Calculated properties

formula & space group & system & method & remark & Seebeck coefficient at 600 K and a carrier concentration of 1e+18 cm⁻³ [μV K⁻¹] & Seebeck coefficient at 600 K and a carrier concentration of 1e+19 cm⁻³ [μV K⁻¹] & Seebeck coefficient at 600 K and a carrier concentration of 1e+20 cm⁻³ [μV K⁻¹] & Seebeck coefficient at 600 K and a carrier concentration of 1e+21 cm⁻³ [μV K⁻¹] \\
\hline
F6 Ga1 Sc1 & Fm-3m, No. 225 & electrons in the conduction band & r²SCAN+SOC & The electrons are so heavy that they may hop rather than move in bands, which the calculation assumes & -942 & -744 & -546 & -346 \\
Rb1 S2 Y1 & R-3m, No. 166 & hole-type charge carriers & HSE06+SOC & - & 643 & 446 & 257 & 104 \\
Ba3 Cr1 O6 & Cmc2_1, No. 36 & hole-type charge carriers & r²SCAN+SOC & The undoped crystal's own electrons and holes change the coefficient by 10 μV/K or more up to 10¹⁸ per cm³ at 600 K and up to 10¹⁹ at 900 K, and the second set's often at heavier doping and lower temperature too. Those values hang on the gap, and on giving electrons and holes the same relaxation time. r2SCAN usually makes a gap too narrow. HSE06 gives these bands a gap of 1.86 eV & 709 & 523 & 323 & 111 \\
Cu4 Hf1 S4 & I-42m, No. 121 & electrons in the conduction band & r²SCAN+SOC & - & -605 & -408 & -220 & -85 \\